DFT results

Within r²SCAN+D3(BJ), a neutral vacancy on the zirconium sublattice (site 1 of 2) in ordered Zr0.75Ti0.25Te2 (space group C2/m) (24-atom simulation cell) is found to have a N(E) within ~0.4 eV of EF of 0.485 states/eV per atom.
Ta2Sn (space group I4/mmm) was studied in TM, where its computed Eg equals 0.00 eV.
A neutral vacancy on the cesium sublattice in Cs2MgCrH6 (space group P-3m1) (30-atom simulation cell) was studied in r2SCAN meta-GGA, where its average outward relaxation of the first-neighbor shell around the defect equals 0.049 angstrom and its displacement d_max of the most displaced host atom equals 0.140 angstrom.
Within HSE06 hybrid DFT, YIr4Ga6(0 0 1) (space group I-42m) (4.6 Å thick film) is found to have an electron work function of 4.85 eV.
Within rev-vdW-DF2, Na2CdSiSe4(1 0 0) (space group I-4) (16.7 Å thick film) is found to have an E_vac − E_CBM of 3.94 eV.
LaNiAgSi2(1 0 0) (space group P4/nmm) (6.3 Å thick film) was studied in PET-OMat-S (machine-learned potential), where its specific surface energy equals 1.25 J/m2.
ordered Mg2IrGe0.5Si0.5 (space group P-6m2) was studied in DFT (PBEsol), where its N(E) within ~0.4 eV of EF equals 0.278 states/eV per atom.
Y3PSb2(1 0 0) (space group I4/mmm) (8.4 Å thick film) was studied in DFT-LDA, where its N(E) within ~0.2 eV of EF equals 0.285 states/eV per atom.
Heusler TiCu2Al was studied in AM05, where its N(E) within ~0.4 eV of EF equals 0.467 states/eV per atom.
AgCu2PSe4 (space group I-42m) was studied in DFT (PBEsol), where its C44 equals 25.26 GPa, its Voigt-Reuss-Hill Poisson ratio ν_VRH equals 0.366, its longitudinal sound velocity vl (polycrystalline) equals 4.142 km s⁻¹, its vt (polycrystal) equals 1.906 km s⁻¹ and its θD from the mean sound velocity equals 230.8 K.
Within SevenNet-0+D3(BJ) (machine-learned potential), a carbon-for-nitrogen substitution (site 3 of 3) in Ga4N3P (space group Pm) (1 out of 12) is found to have a ΔE_sub of 1.41 eV.
An iridium-for-silicon substitution in scheelite-type zirconium(IV) silicate (12.5% Ir doping) was studied in DFT-LDA, where its computed largest Eg near the Fermi energy equals 1.370 eV and its computed gap between the highest occupied and lowest unoccupied levels equals 0.000 eV. As measured, undoped ZrSiO4 (phase not stated) has a band gap of 6.5 eV (approximate).